DFT results

formula, space group, system, functional, remark, substitution energy E_sub [eV]
Hf3Zr2S8Te2, P-3m1, "Cl substituting for S (site 1 of 4), 1 in 32", DFT (LDA), doubtful: it includes the strain energy of another functional's geometry, -0.32